First-principles data

Compound	Space group	System	Theory	Remark	Result
rhombohedral LaAlO3	-	calcium at the lanthanum position, spin magnetic moments of 1 and 0 μB in charge states 0 and -1, respectively	DD-r2SCAN	such values missed their lab check	effective vibrational energy ħΩ of the charge 0 state along the 0/-1 configuration coordinate 25 meV; structural relaxation energy of the q = -1 state from the atomic positions of the q = 0 state 1.23 eV; Huang–Rhys factor in charge state -1, starting from the geometry of charge state 0 34; effective vibrational energy ħΩ of the charge -1 state along the 0/-1 configuration coordinate 30 meV; emission linewidth at 0 K for electron capture by the 0 charge state 0.55 eV
monoclinic HfO2	-	silicon-tungsten pair (Si_Hf–W_Hf), spin magnetic moments of 1 and 0 μB in charge states +3 and +2, respectively	DD-r2SCAN	the same atoms are lower as another defect; such values missed their lab check	effective vibrational energy ħΩ of the charge +3 state along the +3/+2 configuration coordinate 27 meV; structural relaxation energy of the q = +2 state from the atomic positions of the q = +3 state 1.48 eV; Huang–Rhys factor in charge state +2, starting from the geometry of charge state +3 43; effective vibrational energy ħΩ of the charge +2 state along the +3/+2 configuration coordinate 30 meV; emission linewidth at 0 K for electron capture by the +3 charge state 0.58 eV
rutile SnO2	P42/mnm	magnesium at the tin position, spin magnetic moments of 3 and 2 μB in charge states +1 and 0, respectively	HSE06	the same atoms are lower as another defect; the spin is unsure; such values missed their lab check	effective vibrational energy ħΩ of the charge +1 state along the +1/0 configuration coordinate 30 meV; structural relaxation energy of the q = 0 state from the atomic positions of the q = +1 state 1.06 eV; Huang–Rhys factor in charge state 0, starting from the geometry of charge state +1 26; effective vibrational energy ħΩ of the charge 0 state along the +1/0 configuration coordinate 35 meV; emission linewidth at 0 K for electron capture by the +1 charge state 0.46 eV
wurtzite GaN	P63mc	Li on Ga's site next to Mg on Ga's site, net spin 1 μB at charge 0 and 2 μB at charge -1, in a metastable form at charge 0	DD-r2SCAN	may be a broken-symmetry spin state; such values missed their lab check	effective vibrational energy ħΩ of the charge 0 state along the 0/-1 configuration coordinate 35 meV; structural relaxation energy of the q = -1 state from the atomic positions of the q = 0 state 0.73 eV; Huang–Rhys factor in charge state -1, starting from the geometry of charge state 0 16; effective vibrational energy ħΩ of the charge -1 state along the 0/-1 configuration coordinate 42 meV; emission linewidth at 0 K for electron capture by the 0 charge state 0.40 eV